Simulation summary

1. (1 0 1)-oriented tetragonal CuO surface in P42/mmc, 7.6 Å slab: PBE work function Φ 5.46 eV [expt.: CuO (C2/c): work function 5.34 eV (photoemission)]
2. monoclinic As2Ga4In2PSb3 in Pm: PBE heat of formation -0.19 eV/atom